Task: estimate the r²SCAN result for PdTeSe (P21/c) (+1.6% uniaxial strain along [010], other dimensions held).
Answer: electronic density of states near the Fermi level (within about 0.4 eV) 0.510 states/eV per atom

Q: What does HSE give for B₅AlN₄As₂ (P3m1)?
A: The electronic density of states near the Fermi level (within about 0.4 eV) is 0.072 states/eV per atom.

Q: What does HSE give for In₄SbAs₃ (Pm3̄m)?
A: The electronic density of states near the Fermi level (within about 0.4 eV) is 0.463 states/eV per atom, the maximum zone-centre vibrational frequency of the computational cell is 172.9 cm-1 and the ΔE_mix vs. Fm3̄m InAs and Fm3̄m InSb is 36.02 meV atom⁻¹.

Task: estimate the GAM result for In (I4/mmm).
Answer: electronic density of states near the Fermi level (within about 0.4 eV) 0.482 states/eV per atom

Q: What does AM05 give for MnCoNi₃ (Cm)?
A: The electronic density of states near the Fermi level (within about 0.4 eV) is 1.523 states/eV per atom, the spin polarization P close to the Fermi level is -27.40 % and the max. atomic spin moment ms is 2.084 Bohr magnetons.

Task: estimate the BEEF-vdW result for Y₄O (Pm3̄m).
Answer: electronic density of states near the Fermi level (within about 0.4 eV) 1.194 states/eV per atom, modulus of rigidity (Hill average) 21.20 GPa, Young's modulus (Voigt–Reuss–Hill average) 57.11 GPa, elastic stiffness coefficient c11 69.35 GPa, elastic stiffness coefficient c12 58.39 GPa and elastic stiffness coefficient c44 47.55 GPa

Q: What does GGA-PBEsol give for V₃Cr₂W₇ (Immm)?
A: The electronic density of states near the Fermi level (within about 0.4 eV) is 0.511 states/eV per atom, the modulus of rigidity (Hill average) is 124.2 GPa, the Young's modulus (Voigt–Reuss–Hill average) is 325.7 GPa, the maximum zone-centre vibrational frequency of the computational cell is 321.4 cm-1, the ΔE_mix vs. Fm3̄m VW₃ and Fm3̄m VCr₃ is 35.36 meV atom⁻¹ and the isotropic Poisson ratio (VRH) is 0.311.

Q: What does LDA give for AlB₂ (P6/mmm)?
A: The electronic density of states near the Fermi level (within about 0.4 eV) is 0.122 states/eV per atom.

Q: What does r2SCAN+D3(BJ) give for WTi₃SSe₇ (P3m1) (lattice parameters set to WMo₃SSe₇ values)?
A: The electronic density of states near the Fermi level (within about 0.4 eV) is 0.273 states/eV per atom.

Task: estimate the r2SCAN+rVV10 result for NiIr₃Co₄ (C222).
Answer: electronic density of states near the Fermi level (within about 0.4 eV) 0.974 states/eV per atom, spin polarization P close to the Fermi level -28.21 %, max. atomic spin moment ms 2.061 Bohr magnetons and ΔE_mix vs. I41/amd IrCo and I41/amd NiCo -3.083 meV atom⁻¹

Task: estimate the r²SCAN result for CdPbGeO₄ (Pmc2₁).
Answer: electronic density of states near the Fermi level (within about 0.4 eV) 0.096 states/eV per atom

Task: estimate the vdW-DF-cx result for WMo₂O₈ (P3̄m1) (+3% biaxial (0001) strain at constant perpendicular cell length) (remark: doubtful: it relaxed to a cell whose proportions differ from the given one's by over 8%).
Answer: electronic density of states near the Fermi level (within about 0.4 eV) 0.329 states/eV per atom, E_strained − E_unstrained 19.21 meV atom⁻¹ and average in-plane stress (σxx + σyy)/2 (tensile > 0) 6.671 GPa

Task: estimate the r²SCAN result for SrCaNb₂B₈ (Immm).
Answer: electronic density of states near the Fermi level (within about 0.4 eV) 0.271 states/eV per atom

Q: What does r2SCAN-L give for NbMoAl₁₀ (P312)?
A: The electronic density of states near the Fermi level (within about 0.4 eV) is 0.418 states/eV per atom.

Task: estimate the LAK result for half-Heusler MgAgSb.
Answer: electronic density of states near the Fermi level (within about 0.4 eV) 0.143 states/eV per atom

Q: What does r²SCAN give for La₆Sn₃O₂ (I4/mmm)?
A: The electronic density of states near the Fermi level (within about 0.4 eV) is 0.491 states/eV per atom.